Formula & Space group & System & Theory & Theoretical band gap [eV] \\
\hline
hexagonal Mg4Nb2O9 & P6_3/m & - & GW (G0W0 from r2SCAN) & 6.27 \\
Ag2MnGeS4 & I-4 & spins parallel & HSE & 1.94 \\
orthorhombic WPt2Co & Cmcm & at 6 GPa & PBEsol+DMFT & 0.00 \\
tetragonal Au4MnS4 & I-42m & - & HSE & 0.00 \\
monoclinic ZrMnO4 & P2_1/c & at 1.5 GPa & HSE & 2.37 \\
hexagonal NbMo3Co3 & P-6m2 & [11-20] axis strained uniaxially by -0.75% & HSE & 0.00 \\
orthorhombic YMnC2 & Cmcm & 90° spin spiral & HSE & 0.00 \\
hexagonal La2AuCdSi2 & P-6m2 & at the lattice parameters of La2AuZnSi2 & r²SCAN & 0.00 \\